Simulation summary

compound	symmetry	case	theory	max. atomic spin moment m$_s$ [μB]
CrI3	R-3	sheet, 2 layers	HSE06+D3(BJ)	3.321
Sn$_2$NiF$_6$	P$\bar{3}$	(10$\bar{1}$0) surface, 15.2 Å film	PBEsol	1.651